Simulation summary

formula  symmetry  method  result  experiment
BaBrCl  F-43m  r²SCAN+rVV10  density 4.00 g/cm³; energy above competing phases 72 meV/atom; cohesive energy 4.43 eV/atom  BaBrCl (Pnma): density = 4.5 g/cm³ (Eu-doped)
TlBiTe2  I41/amd  r²SCAN+rVV10  density 8.26 g/cm³; energy above competing phases 73 meV/atom; cohesive energy 2.75 eV/atom; states at Fermi level 0.19 per eV per atom  TlBiTe2 (R-3m): density = 8.15 g/cm³ (X-ray density)